First-principles data

GGA-PBEsol predicts that LaCu2InGe (space group P4/nmm) has an average DOS within approximately ±0.2 eV of the Fermi level of 0.412 states/eV per atom, a Hill shear modulus of 50.71 GPa, a VRH-averaged elastic modulus E of 129.3 GPa, a C11 of 166.9 GPa, a C12 of 45.08 GPa and a C13 of 75.89 GPa.
mBEEF gives substitutional zirconium on the yttrium site in YPdSn (space group P6̄2m) (11.1% Zr doping) an average DOS within approximately ±0.4 eV of the Fermi level of 0.368 states/eV per atom.
HSE predicts that substitutional germanium on the indium site in In₂AlN₂As (space group Imm2) (substitution level 1/10) has an average DOS within approximately ±0.4 eV of the Fermi level of 0.097 states/eV per atom.
TASK predicts that the (112̄0) surface plane of PdZnF₆ (space group R3̄) (12.5 Å slab) has an E_vac − E_CBM of 7.9 eV.